| Compound | Symmetry | System | Method | Mean density of states in a window of roughly ±0.4 eV centred on E_F [states/eV per atom] |
|---|---|---|---|---|
| TaGe2 | Pnma | +0.5% uniaxial strain along [100] | HSE06 | 0.363 |